[DFT (PBEsol)] hexagonal Cu3Ni (P6_3/mmc), using the Cu3Al cell parameters: phonon contribution to the basal-plane electrical resistivity at room temperature = 5.073 uOhm cm, phonon-limited resistivity along the c axis at room temperature = 4.104 uOhm cm, e-ph coupling constant = 0.125, electron mean free path at room temperature = 19.97 nm; vs expt.: unstrained Cu0.75Ni0.25 (alloy, Fm-3m): resistivity 30.6 μΩ cm (polycrystal, 293 K, annealed, nominal composition)
[DFT (PBEsol)] hexagonal Y3PtAl3Sn2 (P-62m): phonon contribution to the basal-plane electrical resistivity at room temperature = 49.46 uOhm cm, phonon-limited resistivity along the c axis at room temperature = 75.08 uOhm cm, e-ph coupling constant = 0.608, electron mean free path at room temperature = 4.960 nm
[DFT (PBEsol)] hexagonal Mg7Sn (P-6m2): phonon contribution to the basal-plane electrical resistivity at room temperature = 15.20 uOhm cm, phonon-limited resistivity along the c axis at room temperature = 11.88 uOhm cm, e-ph coupling constant = 0.459, electron mean free path at room temperature = 9.243 nm
[r2SCAN meta-GGA] tetragonal HfTa2N (P4/nmm): phonon contribution to the basal-plane electrical resistivity at room temperature = 29.95 uOhm cm, phonon-limited resistivity along the c axis at room temperature = 48.08 uOhm cm, e-ph coupling constant = 0.629, electron mean free path at room temperature = 3.502 nm
[DFT (PBEsol)] tetragonal TaAl (P4/nmm), using the WAl cell parameters: phonon contribution to the basal-plane electrical resistivity at room temperature = 24.36 uOhm cm, phonon-limited resistivity along the c axis at room temperature = 42.20 uOhm cm, e-ph coupling constant = 0.828, electron mean free path at room temperature = 2.905 nm; vs expt.: unstrained TaAl (phase not stated): resistivity 27 μΩ cm
[r2SCAN meta-GGA] tetragonal YAuInAl4 (P4/mmm), using the YRhInAl4 cell parameters: phonon contribution to the basal-plane electrical resistivity at room temperature = 17.60 uOhm cm, phonon-limited resistivity along the c axis at room temperature = 31.68 uOhm cm, e-ph coupling constant = 0.437, electron mean free path at room temperature = 9.532 nm
[r2SCAN meta-GGA] tetragonal YRuIn5 (P4/mmm): phonon contribution to the basal-plane electrical resistivity at room temperature = 18.32 uOhm cm, phonon-limited resistivity along the c axis at room temperature = 21.40 uOhm cm, e-ph coupling constant = 0.306, electron mean free path at room temperature = 9.478 nm
[DFT (PBEsol)] hexagonal Hf2Nb2Al3 (P6/mmm), using the Hf2Zr2Al3 cell parameters: phonon contribution to the basal-plane electrical resistivity at room temperature = 99.51 uOhm cm, phonon-limited resistivity along the c axis at room temperature = 76.21 uOhm cm, e-ph coupling constant = 0.985, electron mean free path at room temperature = 1.975 nm
[r2SCAN meta-GGA] AuCu3 (P63/mmc), on the lattice of PdCu3: phonon contribution to the basal-plane electrical resistivity at room temperature = 3.749 uOhm cm, phonon-limited resistivity along the c axis at room temperature = 2.340 uOhm cm, e-ph coupling constant = 0.171, electron mean free path at room temperature = 29.21 nm; vs expt.: unstrained AuCu3 (Pm-3m): resistivity 2.9 μΩ cm (298 K, ordered, phonon part only), resistivity 5.5 μΩ cm (equilibrium atomic order at 150 C; measurement temperature not clearly stated); unstrained AuCu3 (ordered, Pm-3m): electron–phonon coupling constant 0.13 (4.2 K, ordered (annealed) alloy, point-contact lambda derived from spectra, point-contact spectroscopy)
[r2SCAN meta-GGA] Sc2Cu2GeSn (P3m1) (remark: doubtful): phonon contribution to the basal-plane electrical resistivity at room temperature = 19.41 uOhm cm, phonon-limited resistivity along the c axis at room temperature = 58.81 uOhm cm, e-ph coupling constant = 0.071, electron mean free path at room temperature = 27.50 nm
[r2SCAN meta-GGA] trigonal In2GaTe3 (P-3m1): phonon contribution to the basal-plane electrical resistivity at room temperature = 36.02 uOhm cm, phonon-limited resistivity along the c axis at room temperature = 34.16 uOhm cm, e-ph coupling constant = 0.734, electron mean free path at room temperature = 4.775 nm
[DFT (PBEsol)] hexagonal Zr3Cu4Si2 (P-62m), using the Zr3Cu4Ge2 cell parameters (remark: doubtful): phonon contribution to the basal-plane electrical resistivity at room temperature = 92.90 uOhm cm, phonon-limited resistivity along the c axis at room temperature = 77.84 uOhm cm, e-ph coupling constant = 0.388, electron mean free path at room temperature = 4.355 nm
[r2SCAN meta-GGA] TaZnAl2 (I4/mmm): phonon contribution to the basal-plane electrical resistivity at room temperature = 16.10 uOhm cm, phonon-limited resistivity along the c axis at room temperature = 17.59 uOhm cm, e-ph coupling constant = 0.256, electron mean free path at room temperature = 10.14 nm
[r2SCAN meta-GGA] tetragonal YAuZn2Ge (I4mm): phonon contribution to the basal-plane electrical resistivity at room temperature = 18.07 uOhm cm, phonon-limited resistivity along the c axis at room temperature = 38.38 uOhm cm, e-ph coupling constant = 0.381, electron mean free path at room temperature = 8.989 nm
[DFT (PBEsol)] tetragonal ZrPdAg (P4/nmm): phonon contribution to the basal-plane electrical resistivity at room temperature = 21.60 uOhm cm, phonon-limited resistivity along the c axis at room temperature = 26.95 uOhm cm, e-ph coupling constant = 0.364, electron mean free path at room temperature = 8.119 nm
[r2SCAN meta-GGA] trigonal Hf3ZrN2S2 (P3m1), using the Hf3ZrC2S2 cell parameters: phonon contribution to the basal-plane electrical resistivity at room temperature = 32.28 uOhm cm, phonon-limited resistivity along the c axis at room temperature = 95.30 uOhm cm, e-ph coupling constant = 0.908, electron mean free path at room temperature = 3.131 nm
[r2SCAN meta-GGA] tetragonal Mg2TiGa (P4/mmm): phonon contribution to the basal-plane electrical resistivity at room temperature = 17.96 uOhm cm, phonon-limited resistivity along the c axis at room temperature = 22.10 uOhm cm, e-ph coupling constant = 0.191, electron mean free path at room temperature = 9.174 nm
[r2SCAN meta-GGA] LiAu5Al (P4/mmm): phonon contribution to the basal-plane electrical resistivity at room temperature = 9.037 uOhm cm, phonon-limited resistivity along the c axis at room temperature = 9.297 uOhm cm, e-ph coupling constant = 0.389, electron mean free path at room temperature = 13.02 nm
[r2SCAN meta-GGA] trigonal AgCu4Al3 (P3m1): phonon contribution to the basal-plane electrical resistivity at room temperature = 13.52 uOhm cm, phonon-limited resistivity along the c axis at room temperature = 8.769 uOhm cm, e-ph coupling constant = 0.332, electron mean free path at room temperature = 14.01 nm
[DFT (PBEsol)] tetragonal V2In (I4/mmm), +1.5% uniaxial strain parallel to [001]: phonon contribution to the basal-plane electrical resistivity at room temperature = 11.86 uOhm cm, phonon-limited resistivity along the c axis at room temperature = 82.34 uOhm cm, e-ph coupling constant = 0.263, electron mean free path at room temperature = 7.444 nm
[r2SCAN meta-GGA] trigonal SrMgCd2Zn2 (P-3m1): phonon contribution to the basal-plane electrical resistivity at room temperature = 10.33 uOhm cm, phonon-limited resistivity along the c axis at room temperature = 74.28 uOhm cm, e-ph coupling constant = 0.457, electron mean free path at room temperature = 9.934 nm
[DFT (PBEsol)] hexagonal TaInS2 (P-6m2), +1.2% uniaxial strain parallel to [0001]: phonon contribution to the basal-plane electrical resistivity at room temperature = 34.25 uOhm cm, phonon-limited resistivity along the c axis at room temperature = 42.42 uOhm cm, e-ph coupling constant = 0.445, electron mean free path at room temperature = 7.276 nm
[r2SCAN meta-GGA] BaMg2Cu2 (I4/mmm): phonon contribution to the basal-plane electrical resistivity at room temperature = 16.75 uOhm cm, phonon-limited resistivity along the c axis at room temperature = 17.73 uOhm cm, e-ph coupling constant = 0.365, electron mean free path at room temperature = 9.010 nm
[DFT (PBEsol)] TaNb2Au3 (P4/mmm), on the lattice of TaNb2Rh3: phonon contribution to the basal-plane electrical resistivity at room temperature = 7.915 uOhm cm, phonon-limited resistivity along the c axis at room temperature = 14.08 uOhm cm, e-ph coupling constant = 0.368, electron mean free path at room temperature = 9.437 nm